Calculated properties

- CaZn3O4 [Pm]: MACE-MPA-0 (machine-learned potential) shear modulus (Hill average) 27.72 GPa, Young's modulus (Hill average) 76.52 GPa
- Ta-W-Mo compound TaW₂Mo [#47]: EAM (force field) shear modulus (Hill average) 121.5 GPa, Young's modulus (Hill average) 315.7 GPa, Poisson's ratio (Hill average) 0.299, longitudinal speed of sound in a polycrystal 5.081 km/s, transverse speed of sound in a polycrystal 2.718 km/s, elastic Debye temperature 356.7 K
- hexagonal La2O3 [P-3m1]: GGA-PBE shear modulus (Hill average) 36.78 GPa, Young's modulus (Hill average) 99.66 GPa, elastic constant C11 197.4 GPa, elastic constant C12 118.5 GPa, elastic constant C13 77.97 GPa
- Sc-Hf-Fe compound ScHfFe₄ [#216]: PET-OMat-S (machine-learned potential) shear modulus (Hill average) 69.12 GPa, Young's modulus (Hill average) 171.7 GPa, elastic constant C11 188.5 GPa, elastic constant C12 72.15 GPa, elastic constant C44 77.54 GPa
- zinc-blende cadmium telluride: GGA-PBEsol shear modulus (Hill average) 14.03 GPa, Young's modulus (Hill average) 37.82 GPa, energy relative to the wurtzite structure -3.19 meV/atom, Poisson's ratio (Hill average) 0.348, longitudinal speed of sound in a polycrystal 3.214 km/s [measured: shear modulus = 14.2 GPa, Young's modulus = 38 GPa (polycrystal, 298 K), Poisson's ratio = 0.41 (zincblende), longitudinal speed of sound = 3.4 km/s (zincblende, 300 K)]
- Hg2SSe [P3m1]: GGA-PBEsol shear modulus (Hill average) 14.60 GPa, Young's modulus (Hill average) 40.23 GPa, elastic constant C11 75.32 GPa, elastic constant C12 47.80 GPa, elastic constant C13 39.63 GPa, elastic constant C33 87.86 GPa
- rutile titanium dioxide: MACE-MPA-0 (machine-learned potential) shear modulus (Hill average) 103.6 GPa, Young's modulus (Hill average) 264.8 GPa, energy relative to the C2/m structure 34.53 meV/atom, Poisson's ratio (Hill average) 0.278 [measured: shear modulus = 108.1 GPa (rutile, isotropic polycrystalline average), Young's modulus = 293 GPa (rutile), Poisson's ratio = 0.278 (rutile, single crystal, 298 K, Hill average from single-crystal constants, ultrasonic pulse)]
- CdAs₂O₆ (cadmium metaarsenate) [#162]: vdW-DF shear modulus (Hill average) 57.90 GPa, Young's modulus (Hill average) 149.6 GPa, elastic constant C11 268.3 GPa, elastic constant C12 113.7 GPa, elastic constant C13 60.51 GPa
- L12 TiPt3 [Pm-3m]: GGA-PBEsol shear modulus (Hill average) 125.8 GPa, Young's modulus (Hill average) 326.3 GPa, elastic constant C11 388.1 GPa, elastic constant C12 207.5 GPa, elastic constant C44 157.1 GPa, Poisson's ratio (Hill average) 0.297
- ZnGeN₂ (zinc germanium nitride) [#160]: PET-OMat-S (machine-learned potential) shear modulus (Hill average) 78.51 GPa, Young's modulus (Hill average) 198.8 GPa, elastic constant C11 266.4 GPa, elastic constant C12 94.70 GPa, elastic constant C13 66.46 GPa, elastic constant C33 288.9 GPa
- Cu₂SSe [#156]: MACE-MPA-0 (machine-learned potential) shear modulus (Hill average) 16.87 GPa, Young's modulus (Hill average) 46.65 GPa, elastic constant C11 84.91 GPa, elastic constant C12 57.05 GPa, elastic constant C13 49.93 GPa, elastic constant C33 116.1 GPa
- BaSrHfSnO₆ [#131]: MACE-MPA-0 (machine-learned potential) shear modulus (Hill average) 89.87 GPa, Young's modulus (Hill average) 223.5 GPa, highest zone-centre vibration of the computed cell 760.7 cm⁻¹, energy relative to the F-43m order 13.94 meV/atom